Computed values

compound  system  theory  remark  result
CH3CH2CH2* dissociation to CH3CHCH2* + H* at the (0001) surface of ruthenium  -  r2SCAN+rVV10//rev-vdW-DF2  not checked against measurements  ΔE_rxn (species adsorbed separately) -0.60 eV
the reaction Al(acac)Cl* → AlCl* + acac* on Al/Rh-terminated RhAl(110)  acac: acetylacetonate  r2SCAN+rVV10//rev-vdW-DF2  this method puts whole depositions too far uphill  ΔE_rxn (species adsorbed separately) 0.96 eV
CH3CH(CH)NC(CH3)N* + O* -> CH3CH(C)NC(CH3)N* + OH* on Co (0001)  -  rev-vdW-DF2  not checked against measurements  ΔE_rxn (species adsorbed separately) 0.10 eV
Si(100)-(2×1) with H-Si-Si-H surface dimers (one H per dimer atom)  reaction Si-H* + Ru(tmm)(CO)3 → Si-Ru(CO)3(tmm·H)* (Ru(tmm)(CO)3 = tricarbonyl(trimethylenemethane)ruthenium), lateral cell area: 1.18 nm²  optB88-vdW//r2SCAN+rVV10  not checked against measurements  reaction energy to the adsorbed products, relative to the separated reactants -0.80 eV
a-Al2O3 (7.2 OH/nm²)  reaction O-H* + MoOF4 → O-MoOF3* + HF at a full inhibitor layer of bis(dimethylamino)dimethylsilane (bound by SiMe2(NMe2)2 + H* → SiC4H12N* + C2H7N; 1.8 per nm²), lateral cell area: 1.11 nm²  r2SCAN+rVV10  not checked against measurements; one patch of a glass that a learned potential made; the slab has a lower form  reaction energy to the adsorbed products, relative to the separated reactants -1.22 eV; reaction energy between isolated reactants and isolated products -1.05 eV
amorphous Si3N4 surface with 4.3 NH2 nm⁻² and 4.3 NH nm⁻²  reaction N-H* + RuCpEt(CO)2 → N-RuEt(CO)2* + CpH (RuCpEt(CO)2 = dicarbonyl(cyclopentadienyl)(ethyl)ruthenium) at a full inhibitor layer of acetylacetone (enol) (bound by Hacac + NH2* → C5H7O2* + NH3; 3.4 per nm²), less one molecule per cell,, lateral cell area: 1.16 nm²  r2SCAN+rVV10  not checked against measurements; its edge-sharing tetrahedra may be unusually reactive; one patch of a glass that a learned potential made; the separated products may be too high; the slab has a lower form  reaction energy between isolated reactants and isolated products 1.80 eV
CH3C(CH)OH* dissociation to CH3C(CH)O* + H* at the (110) surface of molybdenum  -  RPBE//rev-vdW-DF2  not checked against measurements  ΔE_rxn (species adsorbed separately) -0.94 eV
elementary step MoO2(NH)* → MoO(OH)N* on β-Mo2N(001) with Mo/N termination  -  optB88-vdW//rev-vdW-DF2  this method puts whole depositions too far uphill  ΔE_rxn (species adsorbed separately) 0.40 eV